{"compound": "Li2ZnGeTe4", "space_group": "I-4", "method": "HSE06", "calculated direct gap Eg^dir [eV]": 2.10}
{"compound": "Cu₂MgSiSe₂S₂", "space_group": "C2, No. 5", "method": "HSE06", "calculated direct gap Eg^dir [eV]": 2.54, "calculated band gap including spin-orbit coupling [eV]": 2.51}